DFT results

We ran r²SCAN on ZrSc7Si (Fmm2) and found that its N(E) within ~0.4 eV of E_F is 1.387 states/eV per atom and its ΔH_mix relative to Sc8Si (I4/mmm) and Zr8Si (I4/mmm) is -1.068 meV atom⁻¹.
We ran PBEsol on a phosphorus-on-carbon substitution (site 1 of 2) in GeSiC (Cm) (sublattice concentration 1/12) and found that its N(E) within ~0.4 eV of E_F is 0.165 states/eV per atom.